First-principles data

r2SCAN+SOC run on MgSc2Rh in P4/mmm finished: DOS near EF (about ±0.2 eV) = 0.697 states/eV per atom